According to LDA, rhombohedral Hf2RhTa3 (space group #166) has a density of states within about 0.2 eV of the Fermi energy of 0.496 states/eV per atom.
According to HSE06, orthorhombic BIr (space group #63) has a density of states within about 0.2 eV of the Fermi energy of 0.131 states/eV per atom.
According to PBEsol, Cu2HgGeS2Te2 (space group Fmm2) (-0.8% biaxial strain in the (010) plane) has a density of states within about 0.2 eV of the Fermi energy of 0.104 states/eV per atom, an energy difference ΔE with respect to the unstrained lattice of 1.040 meV/atom and an avg. in-plane stress (+ = tension) of -0.907 GPa.
At the LDA level, InAlSe2Te (space group Cm) (+1.6% biaxial strain in the (001) plane, other dimensions held) shows a density of states within about 0.2 eV of the Fermi energy of 0.074 states/eV per atom.
According to PBEsol, tetragonal Hf4InRh (space group #123) (-1.2% biaxial strain in the (001) plane) has a density of states within about 0.2 eV of the Fermi energy of 0.704 states/eV per atom, an energy difference ΔE with respect to the unstrained lattice of 2.211 meV/atom and an avg. in-plane stress (+ = tension) of -1.630 GPa.
At the r2SCAN+SOC level, CrB-type GeY (space group #63) shows a density of states within about 0.2 eV of the Fermi energy of 0.455 states/eV per atom and a mean Fermi velocity ⟨v_F⟩ of 4.975 10⁵ m/s.
According to mBEEF, Sc3Ag2 (space group P-3m1) has a density of states within about 0.2 eV of the Fermi energy of 0.952 states/eV per atom.
According to LDA, orthorhombic As3In4N (space group #25) has a density of states within about 0.2 eV of the Fermi energy of 0.052 states/eV per atom.
According to HSE06, Co2HfGa (space group P4/mmm) (+1.5% biaxial strain in the (001) plane) has a density of states within about 0.2 eV of the Fermi energy of 0.380 states/eV per atom, a mean Fermi velocity ⟨v_F⟩ of 4.492 10⁵ m/s and an avg. in-plane stress (+ = tension) of 4.668 GPa.
At the r2SCAN level, tetragonal Ir3W2Zn (space group #123) shows a density of states within about 0.2 eV of the Fermi energy of 0.431 states/eV per atom, a polarization-averaged intraband plasma energy of 6.587 eV, an intraband plasma frequency ω_p (E ∥ ab) of 7.059 eV, a Drude ħω_p (c-axis component) of 5.521 eV, a direction-averaged resistivity scaling figure of merit (ρ_0λ) of 8.915 10⁻¹⁶ Ω m² and a ρλ figure of merit for basal-plane transport of 7.823 10⁻¹⁶ Ω m².
According to r2SCAN, orthorhombic PdZn3 (space group #63) has a density of states within about 0.2 eV of the Fermi energy of 0.302 states/eV per atom.
At the HSEsol level, orthorhombic Ag8CoCu (space group #65) (on the lattice of CoCuPt8) (remark: doubtful) shows a density of states within about 0.2 eV of the Fermi energy of 0.204 states/eV per atom.
According to LDA, tetragonal MoSiTi (space group #129) has a density of states within about 0.2 eV of the Fermi energy of 0.647 states/eV per atom.
According to PBEsol, rhombohedral AgAu3Zn4 (space group #166) (+2.25% shear strain between [0001] and [11-20]) has a density of states within about 0.2 eV of the Fermi energy of 0.237 states/eV per atom, an energy difference ΔE with respect to the unstrained lattice of 0.435 meV/atom and a τ_shear of 0.455 GPa.
At the PBEsol level, tetragonal F6MoSr (space group #87) shows a density of states within about 0.2 eV of the Fermi energy of 0.960 states/eV per atom, a spin polarization near E_F of 100 %, a VRH shear modulus G of 17.73 GPa, a Hill Young's modulus E_H of 46.11 GPa, a C11 of 52.68 GPa and a C12 of 42.24 GPa.
According to HSEsol+SOC, orthorhombic AgSn (space group #51) has a density of states within about 0.2 eV of the Fermi energy of 0.278 states/eV per atom and a mean Fermi velocity ⟨v_F⟩ of 11.36 10⁵ m/s.